At the r2SCAN level, a vacant Si site near the interface of SiO₂ on 4H-SiC(11̄00) (at a depth of 2.1 Å in the 4H-SiC from interface 2, site bound to 4 C) (remark: one site in one model; one charge is only metastable; the same calculation in HSE06 missed its lab check) shows an Et − Ev (-2/-3), 4H-SiC of 2.79 eV.

According to HISS, interstitial C near the interface of Al2O3 on 4H-SiC(0001) (1.7 Å into the 4H-SiC from interface 2, the C face, (000-1), of 4H-SiC against Al2O3, bonded to 2 C at charge +2, bonded to 2 C + 1 Si at charge -2) (remark: one site in one model; includes a wider rearrangement of the stack; the defect moves or rebonds away from this site; not converged with the cell's size; the same calculation in HSE06 missed its lab check) has an Et − Ev (+2/0), 4H-SiC of 1.33 eV, an Et − Ev (0/-1), 4H-SiC of 1.88 eV and an Et − Ev (-1/-2), 4H-SiC of 3.16 eV.